Simulation summary

Q: What does LAK on r2SCAN geometries give for a Zn atom (bonded to 4 O; 3.31 Å from the defect) at an O vacancy with one H 2.9 Å away (charge -1; as H on metal; the missing O was bonded to 1 In and 3 Zn; the metals nearest to the vacant site are Zn at 1.5 Å, Zn at 1.6 Å, Zn at 1.9 Å, In at 2.7 Å and In at 2.9 Å) in amorphous InZnO_x (In/Zn = 1/2) (remark: such values missed their lab check; a learned potential made the glass; metals trap two of the electrons, and in HSE06 such forms are almost never as stable as charge +1)?
A: The ⁶⁷Zn NQCC (C_Q) is 22.5 MHz.

Q: What does HSE06 on r2SCAN geometries give for a Zn atom (bonded to 4 O at 1.91 to 2.08 Å) in amorphous InZnO_x (In/Zn = 1/5) (defect-free, quenched sample 5) (remark: such values missed their lab check; a learned potential made the glass)?
A: The ⁶⁷Zn NQCC (C_Q) is -17.0 MHz.

Q: What does LAK on r2SCAN geometries give for a Zn atom (bonded to 4 O; 3.48 Å from the defect) at interstitial H (charge -1; as H on metal; nearest metals Zn at 1.6 Å, Zn at 1.7 Å, Zn at 3.1 Å, Zn at 3.5 Å and Ga at 3.5 Å) in amorphous GaZnO_x (Ga/Zn = 1/5) (remark: such values missed their lab check; a learned potential made the glass; usually not the lowest form at this charge; includes a lasting rearrangement of the glass)?
A: The ⁶⁷Zn NQCC (C_Q) is 29.2 MHz.

Task: estimate the HSE06 on r2SCAN geometries result for a Zn atom (bonded to 4 O at 1.89 to 2.09 Å) in amorphous GaZnO_x (Ga/Zn = 1/2) (defect-free, quenched sample 4) (remark: such values missed their lab check; a learned potential made the glass).
Answer: ⁶⁷Zn NQCC (C_Q) 25.4 MHz

Task: estimate the DFT (r2SCAN) result for a Zn atom (bonded to 4 O at 1.94 to 2.02 Å) in amorphous In-Ga-Zn oxide (In:Ga:Zn = 2:1:3) (defect-free, quenched sample 7) (remark: such values missed their lab check; a learned potential made the glass).
Answer: ⁶⁷Zn NQCC (C_Q) -16.2 MHz and EFG asymmetry parameter η 0.86

Q: What does DFT (r2SCAN) give for a Zn atom (bonded to 4 O at 1.93 to 2.02 Å) in amorphous In-Ga-Zn oxide (In:Ga:Zn = 1:3:6) (defect-free, quenched sample 8) (remark: such values missed their lab check; a learned potential made the glass)?
A: The ⁶⁷Zn NQCC (C_Q) is 14.5 MHz and the EFG asymmetry parameter η is 0.52.